First-principles data

Within r²SCAN, a (10-10)-oriented SnCoF6 surface in R-3 (6.0 Å slab) is found to have a max. atomic spin moment ms of 2.677 μB.
Ni5O8 in C2/m was studied in HSE12s (remark: not the ground state), where its max. atomic spin moment ms equals 1.720 μB.
Within TM, a (100)-oriented NiNbSi2 surface in P4/nmm (3.5 Å slab) is found to have a max. atomic spin moment ms of 0.000 μB.
A neutral silicon antisite on the chromium site (SiCr) in Cr2LaSi2C in P4/mmm (supercell of 24 atoms) was studied in r²SCAN (remark: doubtful), where its max. atomic spin moment ms equals 1.698 μB.